{"formula": "GaP", "case": "B_P defect, q = -2, no scattering by free electrons or holes", "xc": "PBEsol (partly with r2SCAN force constants) + T-matrix and Boltzmann transport", "remark": "the same calculation in r2SCAN missed its lab check on dopants that give free carriers; the defect's scattering is probably a little low", "lattice thermal conductivity at 300 K for a defect concentration of 1 × 10¹⁷ cm⁻³ [W/(m K)]": 96.9, "lattice thermal conductivity κL (300 K, 1e18 defects/cm³) [W/(m K)]": 96.5, "phonon contribution to the thermal conductivity at 300 K with 1 × 10¹⁹ defects per cm³ [W/(m K)]": 93.1, "lattice heat conductivity for 1 × 10²⁰ defects per cubic centimetre at 300 K [W/(m K)]": 73.2, "κL at 300 K with 1 × 10²¹ defects/cm³ [W/(m K)]": 38.1}
{"formula": "first transition state in the aqueous cleavage of the Si-Si bond of SiH-Si under the dimer of a nine-atom cage cut from Si(100) and capped with H (a cluster model of silicon) by F⁻", "case": "3 further explicit waters, etchant at 1 mol/L, direct path with no adduct; at this point: Si-F forms and Si-Si breaks", "xc": "ωB97M-V/SMD//B3LYP-D4", "Si–Si(leaving group) Wiberg bond index": 0.18, "IAO atomic charge at the Si centre [e]": 0.67, "leaving Si atom charge (IAO) [e]": -0.28, "WBI(Si–F, forming)": 0.56}
{"formula": "W(CH3)_ads → W_ads + CH3_ads step on Si-terminated WSi2(112) with the tetragonal structure", "xc": "rev-vdW-DF2", "remark": "this method missed its lab check; the saddle has no imaginary mode on a rigid slab; an earlier saddle may be higher", "activation barrier relative to the adsorbed reactant [eV]": 0.36}
{"formula": "CH3CHCH adsorbed on Al/Sc-terminated Al3Sc(111)", "xc": "rev-vdW-DF2", "net Bader charge of the adsorbate [e]": -0.94, "adsorbate-induced work function change, one adsorbate per 1.16 nm² [eV]": -0.37, "highest-frequency harmonic mode of the adsorbate [cm⁻¹]": 3014}
{"formula": "reaction Co(iPr-amd)* → Co(CH3CH(CH3)NC(CH2)NCH(CH3)CH3)* + H* on Si-terminated CoSi2(111)", "case": "iPr-amd: N,N'-diisopropylacetamidinate", "xc": "harmonic transition-state theory on optB88-vdW//rev-vdW-DF2", "remark": "the same calculation in rev-vdW-DF2 missed its lab check on barriers", "log10 of the rate constant of the forward reaction in s⁻¹ at 200 °C": -3.6, "log10 of the rate constant of the forward reaction in s⁻¹ at 300 °C": -0.7, "log10 of the rate constant of the forward reaction in s⁻¹ at 400 °C": 1.3, "log10 of the reverse reaction rate per site in s⁻¹ at unit coverages and 300 °C": 6.3}
{"formula": "aluminum interstitial in amorphous TaB2", "case": "optimized from starting points in the largest free-volume pockets, avg. over sites", "xc": "r2SCAN meta-GGA", "remark": "a learned potential made the glass", "QTAIM charge of Al at the equilibrium position [e]": 2.19, "V_Bader(Al) at the energy minimum [Å^3]": 4.5, "magnetic moment on Al at its relaxed site [μ_B]": 0.0, "nearest-neighbor distance of Al in the relaxed structure [angstrom]": 2.06}
{"formula": "gaseous SiMeF3", "case": "name: trifluoro(methyl)silane", "xc": "r2SCAN-D4//ωB97X-D3(BJ)", "remark": "this method's mean absolute error is over its lab check's limit; the ion is at best metastable", "AEA [eV]": -0.79}
{"formula": "amorphous In-Ga-Zn oxide (In:Ga:Zn = 2:1:1)", "case": "Zn atom (neighbours O at 1.94, 2.01 and 2.03 Å; H at 1.67 Å; nearest metal In at 2.95 Å; 1.67 Å from the defect) at interstitial H (charge -1; as H on metal; nearest metals Zn at 1.7 Å, In at 2.0 Å, Ga at 2.7 Å, In at 3.2 Å and In at 3.3 Å)", "xc": "r2SCAN meta-GGA", "remark": "such values missed their lab check; a learned potential made the glass; usually not the lowest form at this charge; the sign means little, as η is near 1", "electric quadrupole interaction constant C_Q(⁶⁷Zn) [MHz]": -22.1, "electric field gradient asymmetry parameter": 0.93}
{"formula": "Cl on O's site in amorphous In-Ga-Zn oxide (In:Ga:Zn = 10:1:1)", "case": "at an O site originally bonded to In at 2.01 Å, In at 2.12 Å, In at 2.14 Å", "xc": "HSE06 (relaxed in HSE06)", "remark": "a learned potential made the glass; not checked against measurements; one site in one model", "(−/+) CTL below the CBM [eV]": -0.76}
{"formula": "two-atom system of uncharged Ru and In in free space", "case": "lowest unrestricted SCF solution located", "xc": "scalar-relativistic r2SCAN", "expectation value of S² at a separation of 2.4 Å": 3.85}
{"formula": "gas-phase reaction GeCl3(NMe2) → GeHCl3 + MeN=CH2", "xc": "PBE0-D3(BJ)", "remark": "not checked against measurements", "ΔH^‡(298 K), single step [kJ/mol]": 298.0, "Δ‡S (one step, 298 K, 1 bar) [J/(mol K)]": 3}
{"formula": "amorphous Al2O3 with 7.2×10¹⁴ F atoms/cm²", "case": "ligand transfer F* + SiHCl(CH3)2 → H* + SiFCl(CH3)2, which hands H to a top Al atom (originally bonded to 2 O and 2 F), periodic surface cell, 1.11 nm² in area", "xc": "HSE06-D3(BJ)//r2SCAN+rVV10", "remark": "r2SCAN+rVV10 missed its lab check on barriers; one patch of a glass that a learned potential made; the barrier may be largely the molecule's release from another site; the surface is metastable, as it has a lower form", "energy barrier from the adsorbed state [eV]": 1.22, "relative energy of the transition state, with the separated reactants as zero [eV]": 0.26, "reverse activation energy from the adsorbed products [eV]": 0.59, "maximum energy climb along the path through desorption, from any state to a later one [eV]": 1.31}